{"formula": "SrCaTe4", "sg": "P4/nbm", "case": "+1.6% uniaxial strain along [110]", "xc": "DFT-PBEsol", "energy relative to the unstrained cell [meV/atom]": 2.090, "uniaxial stress, positive in tension [GPa]": 1.377}
{"formula": "Ba5V5O14", "sg": "P-3m1", "xc": "DFT-HSE06", "largest spin moment on one atom [μB]": 2.196}
{"formula": "Y4SbTe3", "sg": "Cmmm, #65", "xc": "SevenNet-l3i5 (machine-learned potential)", "bulk modulus [GPa]": 56}
{"formula": "Sc2FeGa4Sn2", "sg": "I4/mmm, #139", "xc": "r2SCAN+SOC", "remark": "doubtful", "density of states within about 0.2 eV of the Fermi level [states/eV per atom]": 0.247}
{"formula": "SrCd2Au2Al2", "sg": "R-3m, #166", "xc": "optB88-vdW", "volume [Å³/atom]": 22.8}
{"formula": "CsCNS", "sg": "Pbcm, #57", "xc": "HSE06@PBE", "computed band gap [eV]": 5.18}
{"formula": "CoPt2Pd", "sg": "P4/mmm, #123", "xc": "DFT-PBEsol", "Poisson's ratio (Hill average)": 0.319, "longitudinal speed of sound in a polycrystal [km/s]": 4.807, "transverse speed of sound in a polycrystal [km/s]": 2.476, "elastic Debye temperature [K]": 343.8}
{"formula": "Pd9NiAg2", "sg": "P4/mmm, #123", "case": "under biaxial strain of -3% in the (001) plane", "xc": "DFT-PBEsol", "lattice constant a [Å]": 3.768, "lattice constant c [Å]": 12.05, "density [g/cm³]": 11.96, "mean distance to the nearest neighbour [Å]": 2.664, "shortest distance from Ni to its first shell of neighbours [Å]": 2.664, "longest distance from Ni to its first shell of neighbours [Å]": 2.678}